r²SCAN gives a free-standing [0001] nanowire (d = 1.34 nm) of hexagonal TaN (space group P$\bar{6}$m2, no. 187) (38 atoms per unit cell, composition Ta$_{19}$N$_{19}$) (remark: this method missed its lab check on elements' work functions; magnetic here, unlike the bulk, perhaps spuriously) a WF of 4.65 eV.